At the rev-vdW-DF2 level, an ultrathin sheet of CoFeSeTe (Pmm2) (2-layer) (remark: doubtful) shows a cleavage energy E_cl of 0.45 J m⁻².
At the optB88-vdW level, a (001)-oriented slab of MoPt2 (~12 Å thick) shows an electron work function of 5.71 eV.
At the DFT-PBE level, an In-for-Ge substitution (In(Ge)) (4-fold site) in spinel Ge3N4 (sublattice concentration 1/12) (remark: doubtful: the moment doesn't fit the electron count, so bands are partly filled on this k-mesh) shows a net spin magnetic moment per cell of 0.879 μB and a maximum local spin moment of 0.140 μB.
At the PET-OMat-S (machine-learned potential) level, a Sb-for-Te substitution (Sb(Te)) (4-fold site) in a sheet of LaTe3 (sublattice concentration 1/24) (remark: doubtful: a label or description may not fit the structure that was computed) shows a substitutional energy of 0.26 eV.
At the MS2 level, an ultrathin sheet of PdPtSTe (R3m) (3-layer) shows a N(E) within ~0.2 eV of E_F of 0.529 states/eV per atom.
At the HSEsol level, a neutral Sc vacancy (site 1 of 3) in YSc3AlN5 (Cm) (50-atom cell) (remark: doubtful: the moment doesn't fit the electron count, so bands are partly filled on this k-mesh) shows a theoretical widest DOS gap near the Fermi level E_F of 0.626 eV, a theoretical ε(lowest unoccupied) − ε(highest occupied) of 0.000 eV, a net spin magnetic moment per cell of 2.25 μB and a maximum local spin moment of 0.629 μB.
According to DFT-PBE, InSe2Ta (11-20) (P-6m2) (t_film = 6.8 Å) has a N(E) within ~0.2 eV of E_F of 0.438 states/eV per atom.
According to DFT-PBEsol, Mg2Sr Laves phase (10-10) (t_film = 5.6 Å) has a N(E) within ~0.2 eV of E_F of 0.862 states/eV per atom.
According to r2SCAN+D3(BJ)-ATM, the neutral S vacancy (V(S)) (4-fold site) in Br2Mo2S (Cmcm) (vs. pure elements, 30 atoms/cell) has a defect formation enthalpy ΔH_f of 3.39 eV.
At the DFT-PBEsol level, GeMg2Sb3Y4 (Amm2) shows a N(E) within ~0.4 eV of E_F of 0.372 states/eV per atom and a ΔH_mix relative to MgY2Ge2 (P4/mbm) and MgY2Sb2 (P4/mbm) of 37.89 meV atom⁻¹.
At the DFT-PBEsol level, neutral Al on the Pd site (Al(Pd)) (next to 6 Al and 7 Pd) in Al3Pd5 (Pbam) (32-atom supercell) shows an average outward relaxation of the first-neighbor shell around the defect of 0.000 angstrom and a largest displacement magnitude among host-lattice atoms of 0.241 angstrom.
According to DFT-PBE, a Te-for-P substitution (Te(P)) in Al4As2PSb (P-42m) (sublattice concentration 1/4) has a substitutional energy of 1.05 eV.
At the DFT-PBEsol level, thortveitite-type In2O7Si2 (110) (t_film = 10.5 Å) (remark: doubtful: it includes the strain energy of another functional's geometry) shows a surface energy of 1.08 J m⁻².
At the rSCAN level, the neutral Cu vacancy (V(Cu)) in theta-Al2Cu (supercell of 24 atoms, under aluminum-rich conditions) (remark: doubtful: it includes the strain energy of another functional's geometry) shows a defect formation enthalpy ΔH_f of 0.64 eV.
According to PBE+D3(BJ), AlGaO3 (11-20) (R3c) (t_film = 4.9 Å) has an electron affinity (EA) of 4.71 eV.
At the DFT-r2SCAN level, C3GeSi4 (010) (Cm) (t_film = 8.1 Å) shows an E_vac − E_VBM of 4.93 eV.
According to PBE+D3(BJ), a sheet of AgP2BiSe6 (R-3) (3 layers) has a cleavage energy E_cl of 0.36 J m⁻².
At the SevenNet-0 (machine-learned potential) level, Ge2Sb2Se2Te3 (Cm) shows a mean atomic volume of 31.1 Å³ per atom.
According to DFT-PBE, FeSb (11-20) (P63/mmc) (t_film = 8.0 Å) has a surface energy of 1.16 J m⁻².
According to r2SCAN+D3(BJ), Cu2FN (P-4m2) (remark: doubtful: it includes the strain energy of another functional's geometry) has a ΔH_f of -0.21 eV/atom.
At the DFT (LDA) level, K4NO11Sb2Ta2 (Amm2) (near configuration) shows a net spin magnetic moment per cell of 2 μB and a maximum local spin moment of 0.800 μB.
In experiments on Mg0.5Zn0.5O (alloy), the band gap is 4.5 eV (film, metastable solid solution). According to DFT (LDA), a N-for-O substitution (N(O)) in MgO2Zn (R-3m) (sublattice concentration 1/14) has a theoretical widest DOS gap near the Fermi level E_F of 1.918 eV and a theoretical ε(lowest unoccupied) − ε(highest occupied) of 0.000 eV.
At the r2SCAN+rVV10 level, N4NbTi3 (Cmmm) shows a N(E) within ~0.4 eV of E_F of 0.427 states/eV per atom.
At the DFT-r2SCAN level, the (001) surface of SnSi3 (Cmcm) (4.0 Å film, hydrogen-capped) shows a theoretical direct band gap of 2.303 eV.